Crystal & System & Functional & Remark & Energy barrier from the initial state to the transition state [eV] & Reaction energy (negative = exothermic) [eV] \\
\hline
near-interface Si dangling bond with two O and one Si back-bonds at SiO$_{2}$ on Si(111) & 1.4 Å into the amorphous SiO2 from interface 1, total charge +1, reaction: Si-H + H on an anion → bare Si + H2 & HSE06 hybrid DFT & one path at one site in one model; the reactants have a lower arrangement; this method missed its lab check & 0.75 & 0.20 \\